DFT results

1. Hf2S3TaTe3, phosphorus incorporated on the tellurium sublattice (site 2 of 3) in a sheet, 1 in every 9 substituted: DFT-PBEsol DOS near EF (about ±0.4 eV) 0.350 states/eV per atom
2. CaSb3 (C2/m, No. 12), neutral oxygen interstitial defect, 32 atoms/cell: DFT-PBEsol DOS near EF (about ±0.4 eV) 0.291 states/eV per atom
3. CuNiP (F-43m, No. 216), gold incorporated on the nickel sublattice, 1 in every 8 substituted: DFT-r2SCAN DOS near EF (about ±0.4 eV) 0.565 states/eV per atom
4. IrGe4 (P3121), Bi substituting for Ge (site 2 of 3), 1 in 24: TM DOS near EF (about ±0.4 eV) 0.215 states/eV per atom
5. B2Ca3Pt6Si (C2/m, No. 12), neutral calcium vacancy (20-fold site), 36 atoms/cell: DFT-r2SCAN DOS near EF (about ±0.4 eV) 0.294 states/eV per atom
6. Co7V3 (C2/m, No. 12): DFT (LDA) DOS near EF (about ±0.4 eV) 1.030 states/eV per atom
7. palladium, lithium substitutional, 1 in every 27 substituted: DFT-r2SCAN DOS near EF (about ±0.4 eV) 1.555 states/eV per atom
8. PtSe2Te2Zr (P-3m1, No. 164), bismuth incorporated on the platinum sublattice, 1 in every 4 substituted: r2SCAN-L DOS near EF (about ±0.4 eV) 0.344 states/eV per atom
9. A15 Nb3Te, lithium incorporated on the niobium sublattice, 4.17% Li-doped: DFT-HSE06 DOS near EF (about ±0.4 eV) 0.429 states/eV per atom
10. Ga7LaZn5 (C2, No. 5), neutral gallium vacancy (next to 5 Ga, 2 La and 5 Zn), 26 atoms/cell: DFT (LDA) DOS near EF (about ±0.4 eV) 0.340 states/eV per atom
11. RuSiTi (Pnma, No. 62), antimony incorporated on the silicon sublattice, 25% Sb-doped: DFT-PBEsol DOS near EF (about ±0.4 eV) 0.606 states/eV per atom
12. Cu8Pt3 (C2/m, No. 12): r2SCAN+rVV10 DOS near EF (about ±0.4 eV) 0.344 states/eV per atom